| formula | system | theory | Bader partial charge q on one aluminum atom lying 3.8 Å from the defect center [e] |
|---|---|---|---|
| alpha-Al2O3 | Ca_Al–C_Al, charge 0 | r²SCAN | 2.52 |